Calculated properties

PBEsol's bands and phonons, by Fröhlich's formula run on strontium iodide SrI2 (P-3m1) finished: Fröhlich coupling α of the more strongly coupled carrier = 2.6